When PtCu₆ (space group R-3m, no. 166) ((0001) in-plane biaxial strain of -2%) is calculated with r2SCAN, the volume per atom is 12 Å³/atom.
When Nb₃Ge (niobium-germanium) (space group Pm-3m, no. 221) is calculated with PBEsol, the computed energy band gap is 0.0 eV. Experiment gives Nb3Ge (phase not stated) a band gap of 0 eV (a metal, no gap).